DFT results

BaCa3Si8 (R32, #155) by DFT (LDA) (remark: doubtful: it includes the strain energy of another functional's geometry) → excess enthalpy over a mechanical mixture of P4332 BaSi2 and P4332 CaSi2 8.950 meV per atom